{"compound": "bare Mo(110) surface", "system": "band of the symmetric Si-C stretch of CH3 bonded to Mo and Si (one mode per cell) at the reacting site before the step F* + SiMe3* → SiMe3F (earlier: SiMe3F dissociates at its bond to F), 1.1 nm² cell", "method": "r²SCAN+rVV10", "remark": "such values missed their lab check in r2SCAN+rVV10", "harmonic wavenumber [cm-1]": 592, "harmonic wavenumber with D in place of H [cm-1]": 554}
{"compound": "α-cristobalite SiO₂(101) surface with 4.9 single silanol groups per nm²", "system": "band of the Si-O stretch of OH bonded to Si (one mode per cell) at the reacting site after the step O-H* + Hf(NEt2)4 → O-Hf(NEt2)3* + HNEt2, 1.6 nm² cell", "method": "DFT (PBEsol)", "remark": "such values missed their lab check in r2SCAN+rVV10; the product may have lower forms", "harmonic wavenumber [cm-1]": 970}